MEAM (force field) predicts that Mn5FeCo6 in Cmmm (remark: without LO-TO splitting) has a highest zone-center phonon frequency of 286 cm⁻¹. DFT (r2SCAN) gives MgCd₂SeTe₂ in Immm (remark: without LO-TO splitting) a highest zone-center phonon frequency of 201 cm⁻¹. DFT (PBEsol) gives ScMnCu₂ in P4/mmm (remark: without LO-TO splitting) a highest zone-center phonon frequency of 272 cm⁻¹. SevenNet-0 (machine-learned potential) gives Na₃Mn₂BiO₆ in C2 (remark: without LO-TO splitting) a highest zone-center phonon frequency of 474 cm⁻¹. DFT (PBEsol) gives Y3Sb2Te in P-3m1 (remark: without LO-TO splitting) a highest zone-center phonon frequency of 181 cm⁻¹. PET-OMAD-S (machine-learned potential) predicts that GaAl₇P₂As₆ in Pm (remark: without LO-TO splitting) has a highest zone-center phonon frequency of 419 cm⁻¹. SevenNet-0 (machine-learned potential) predicts that ordered InAs₀.₈₇₅Sb₀.₁₂₅ in P4̄m2 (remark: without LO-TO splitting) has a highest zone-center phonon frequency of 195 cm⁻¹. PET-OMat-S (machine-learned potential) gives Mg2GeSiN4 in I-42m (remark: without LO-TO splitting) a highest zone-center phonon frequency of 747 cm⁻¹. DFT (PBEsol) predicts that MgNa₂SnS₄ in I4̄ (remark: without LO-TO splitting) has a highest zone-center phonon frequency of 363 cm⁻¹. DFT (PBEsol) predicts that CsLaO2 in R-3m (remark: without LO-TO splitting) has a highest zone-center phonon frequency of 409 cm⁻¹. r2SCAN+D3(BJ) gives ordered GaTe₀.₅Se₀.₅ in P6₃mc (-1.6% biaxial strain in the (0001) plane) (remark: without LO-TO splitting) a highest zone-center phonon frequency of 304 cm⁻¹. SevenNet-l3i5 (machine-learned potential) predicts that Nb₂Pt in I4/mcm (remark: without LO-TO splitting) has a highest zone-center phonon frequency of 233 cm⁻¹. SevenNet-0 (machine-learned potential) predicts that LaIn₂O₄ in Cmcm (remark: without LO-TO splitting) has a highest zone-center phonon frequency of 397 cm⁻¹. DFT (r2SCAN) gives YSc2Sn4 in Immm (remark: without LO-TO splitting) a highest zone-center phonon frequency of 230 cm⁻¹. rVV10 gives C₂₉H₂₃OP in Cc (at 0.5 GPa) (remark: without LO-TO splitting) a highest zone-center phonon frequency of 3142 cm⁻¹. SevenNet-l3i5 (machine-learned potential) gives Re5Si in Cmmm (remark: without LO-TO splitting) a highest zone-center phonon frequency of 244 cm⁻¹. r2SCAN+D3(BJ) gives C6H8N2O2 in P21/c (at 4.5 GPa) (remark: without LO-TO splitting) a highest zone-center phonon frequency of 3217 cm⁻¹. DFT (PBEsol) predicts that PtZn7Ni in Fmm2 (remark: without LO-TO splitting) has a highest zone-center phonon frequency of 207 cm⁻¹. DFT (PBEsol) predicts that MnFeCo4Ga2 in P4/mmm (remark: without LO-TO splitting) has a highest zone-center phonon frequency of 305 cm⁻¹. MACE-MPA-0 (machine-learned potential) gives UFe₂P₂ in P4/nmm (+0.5% biaxial strain in the (001) plane) (remark: without LO-TO splitting) a highest zone-center phonon frequency of 362 cm⁻¹. SevenNet-l3i5 (machine-learned potential) gives Nb₃Co₂PdSi₃ in P3m1 (remark: without LO-TO splitting) a highest zone-center phonon frequency of 353 cm⁻¹. PET-OMAD-S (machine-learned potential) predicts that B₇N₃P₃As in Imm2 (remark: without LO-TO splitting) has a highest zone-center phonon frequency of 942 cm⁻¹. MACE-MPA-0 (machine-learned potential) gives Ti₃NbC₃ in Cmcm (remark: without LO-TO splitting) a highest zone-center phonon frequency of 670 cm⁻¹. PET-OMat-S (machine-learned potential) gives Pd₄AuCuSn₂ in Pmmm (-3% biaxial strain in the (001) plane) (remark: without LO-TO splitting) a highest zone-center phonon frequency of 207 cm⁻¹. DFT (r2SCAN) predicts that zavaritskite (BiOF) in P4/nmm (remark: without LO-TO splitting) has a highest zone-center phonon frequency of 476 cm⁻¹. SevenNet-l3i5 (machine-learned potential) predicts that RbYIn₂Cl₆ in R3 (remark: without LO-TO splitting) has a highest zone-center phonon frequency of 249 cm⁻¹. PET-MAD-S 1.6 (machine-learned potential) predicts that ScAlPAs in I4₁md (remark: without LO-TO splitting) has a highest zone-center phonon frequency of 329 cm⁻¹. PET-OMAD-S (machine-learned potential) predicts that AuAgC4N4 in P2/c (remark: doubtful: it relaxed to a cell whose proportions differ from the given one's by over 8%; without LO-TO splitting) has a highest zone-center phonon frequency of 2237 cm⁻¹. SevenNet-l3i5 (machine-learned potential) predicts that cubic Laves phase YNi₂ (remark: without LO-TO splitting) has a highest zone-center phonon frequency of 251 cm⁻¹. DFT (PBEsol) predicts that MnIr₂ in C2/m (remark: not the ground state; doubtful; without LO-TO splitting) has a highest zone-center phonon frequency of 290 cm⁻¹. PET-OMat-S (machine-learned potential) predicts that W2Ru5Al in Amm2 (remark: without LO-TO splitting) has a highest zone-center phonon frequency of 331 cm⁻¹. DFT (PBEsol) gives La3Ru2Pb3 in C2/m (remark: without LO-TO splitting) a highest zone-center phonon frequency of 197 cm⁻¹.